We ran LDA on K4RbCsCl6 in C2/m (lattice fixed to that of CsRbK4Br6) and found that its calculated band-gap energy is 4.62 eV. We ran vdW-DF-cx on AgGa2PSe2 in I-4m2 (remark: doubtful: the gap is so narrow that the bands may be inverted) and found that its CBM effective mass is 0.05 m_e. We ran LDA on AgH2OCl in Pmma and found that its Hill-averaged shear modulus GH is 7.32 GPa, its VRH Young's modulus is 20.92 GPa, its polycrystalline Poisson's ratio ν (Hill average) is 0.429, its vL (polycrystal) is 3.705 km s⁻¹ and its transverse wave speed cT in a polycrystalline solid is 1.305 km s⁻¹. When CoFe6 in R-3m is calculated with MACE-MPA-0 (machine-learned potential), the lowest ω_opt(Γ) (< 0 if imaginary) is 176.3 cm-1. When SbS in P-3m1 ((0001) in-plane biaxial strain of +0.5%) is calculated with PET-OMat-S+D3(BJ) (machine-learned potential), the volume is 25.1 Å3/atom. We ran MACE-MPA-0 (machine-learned potential) on HgCu5 in Cmmm and found that its Hill-averaged shear modulus GH is 38.52 GPa, its VRH Young's modulus is 104.1 GPa, its polycrystalline Poisson's ratio ν (Hill average) is 0.351, its vL (polycrystal) is 3.983 km s⁻¹, its transverse wave speed cT in a polycrystalline solid is 1.910 km s⁻¹ and its Debye temperature ΘD from the average sound velocity is 268.0 K. We ran PET-MAD-S 1.6 (machine-learned potential) on In2Au2Mg2Sr in R-3m (remark: without LO-TO splitting) and found that its maximum zone-center phonon frequency (no LO-TO splitting) is 262 cm-1. We ran LDA (VWN) on MoV3Nb2 in R-3m ((0001) in-plane biaxial strain of -3%) (remark: doubtful: the average over energy may be far from the value at the Fermi level itself, and can even change the other way) and found that its DOS within ~0.2 eV of EF is 0.751 states/eV per atom.